{"formula": "cubic ZnTe (zinc telluride)", "sg": "F-43m", "xc": "r2SCAN and r2SCAN+rVV10", "electronic permittivity": 7.83, "ionic permittivity": 2.48, "refractive index": 2.80, "birefringence": 0.000, "reflectance below the gap": 0.224, "electronic polarisability [Å³ per formula unit]": 9.33, "experiment": "electronic permittivity 7.28 (sphalerite), refractive index 2.684 (cubic, at 10000 nm)"}
{"formula": "Na4Al3Ge3O12Br sodalite", "xc": "DFT (r2SCAN)", "electronic permittivity": 2.38, "ionic permittivity": 2.74, "refractive index": 1.54, "birefringence": 0.000, "reflectance below the gap": 0.045, "electronic polarisability [Å³ per formula unit]": 28.2}
{"formula": "Gd3(SeO3)4F", "sg": "P63mc", "xc": "DFT (r2SCAN)", "magnetic moment [μB/atom]": 1.05}
{"formula": "orthorhombic Ba2SrS3 (barium strontium sulfide)", "sg": "Immm", "case": "holes", "xc": "r2SCAN + SOC", "Seebeck coefficient at 900 K (doping 1e+18 per cm³) [μV/K]": 810, "Seebeck coefficient at 900 K (doping 1e+19 per cm³) [μV/K]": 612, "Seebeck coefficient at 900 K (doping 1e+20 per cm³) [μV/K]": 415, "Seebeck coefficient at 900 K (doping 1e+21 per cm³) [μV/K]": 228}
{"formula": "CaCuAsO4", "sg": "Imma", "case": "holes", "xc": "r2SCAN + SOC", "highest power factor over relaxation time (300 K) [×10¹⁰ W/(m K² s)]": 8.8, "highest power factor over relaxation time (600 K) [×10¹⁰ W/(m K² s)]": 20, "highest power factor over relaxation time (900 K) [×10¹⁰ W/(m K² s)]": 26}
{"formula": "rock-salt CaO", "sg": "Fm-3m", "xc": "DFT (r2SCAN)", "Frohlich binding (hole) [meV]": 243, "Frohlich binding (electron) [meV]": 163}
{"formula": "monoclinic SrInTaO5 (strontium indium tantalum oxide)", "sg": "C2/c", "case": "holes", "xc": "r2SCAN + SOC", "Seebeck coefficient at 300 K (doping 1e+18 per cm³) [μV/K]": 692, "Seebeck coefficient at 300 K (doping 1e+19 per cm³) [μV/K]": 494, "Seebeck coefficient at 300 K (doping 1e+20 per cm³) [μV/K]": 298, "Seebeck coefficient at 300 K (doping 1e+21 per cm³) [μV/K]": 117}
{"formula": "AgRu2(P2O7)2", "sg": "P-1", "xc": "DFT (r2SCAN)", "volume [Å³/atom]": 12.3}